Calculated properties

- methyl-terminated OSG (SiCOH) with Me/Si = 1.0 (Si22C22O33H66 cell), reaction Si-CH3 + H2S → Si-SH + CH4 of one molecule with one Si-CH3 bond, single typical site prior to adsorption: bond length 1.85 Å, Si to be attacked with 3 O and 1 C neighbors, departing C with 3 H and 1 Si neighbors at 110°, 111° and 112° to the bond: r2SCAN+rVV10 (remark: the glass is a bond-switching model) Bader atomic charge Q of the attacked silicon centre 3.16 e, q_Bader(leaving C) -0.76 e
- amorphous Si52N56H16 (a model of Si-rich SiN:H at 13 at.% H concentration), reaction Si-H + H2 → Si-H + H2 of one molecule with one Si-H bond, at one 1.5 Å bond picked for a low transition state, with the attacked Si bonded to 1 H, 1 N and 2 Si, and the leaving H to 1 Si, before the molecule comes: r2SCAN+rVV10 (remark: the glass is a bond-switching model) Bader atomic charge Q of the attacked silicon centre 1.41 e, q_Bader(leaving H) -0.65 e